[rigid-ion Morse (force field)] Ca3Zn2O5 (R-3m): elastic tensor component C44 = 82.62 GPa
[PET-MAD-S 1.6 (machine-learned potential)] ZrSi4CGe4 (Cm): ΔEf = 0.2 eV per atom
[DFT (PBEsol)] Ti4Hf4CN7 (Amm2), at 20 GPa: a-axis lattice constant = 4.291 Å, unit cell dimension b = 8.580 Å, c = 8.582 Å, ρ_calc = 10.67 g/cm³, average distance from each atom to its closest neighbor = 2.109 Å, shortest center-to-vertex distance in the Hf coordination polyhedron = 2.119 Å
[PBE+D3(BJ)] InAlN2 (P3m1): effective mass of electrons = 0.15 m₀
[PBEsol+D3(BJ)] AgAlO2 (P63/mmc), +0.5% biaxial strain in the (0001) plane: effective mass of electrons = 0.50 m₀
[PET-OMat-S (machine-learned potential)] Co2PCl (P3m1) (remark: without LO-TO splitting): highest Γ-point phonon frequency = 428 1/cm
[SevenNet-l3i5 (machine-learned potential)] half-Heusler MgPtSb: bulk elastic modulus = 88 GPa
[PET-OMat-S (machine-learned potential)] HfZr4N5 (I4/m): lowest Γ-point phonon frequency excluding acoustic modes (imaginary reported as negative) = 126.8 1/cm